DFT results

- Ca5AgZn2 (#140): r²SCAN plasma frequency 3.08 eV, root-mean-square Fermi velocity 3.70 ×10⁵ m/s, figure of merit ρ_0λ 20.6 ×10⁻¹⁶ Ω m², minimum plasma energy ħω_p 2.90 eV, maximum plasma frequency 3.17 eV, resistivity scaling figure of merit ρλ for the best axis 19.9 ×10⁻¹⁶ Ω m²